Calculated properties

When a 2D slab of TiSSe is calculated with DFT (PBE) (remark: doubtful), the work function is 5.45 eV.
We ran PBE+SOC on a 2D slab of MoReS4 and found that its work function is 4.53 eV.
We ran PW91 on a sheet of Ge3S2Te3Se (on the lattice of Sn3S2Te3Se) (remark: doubtful) and found that its work function is 5.59 eV.
When a 2D slab of FeCoO4 (+3% biaxial strain in its plane) is calculated with DFT (PBEsol), the work function is 7.30 eV.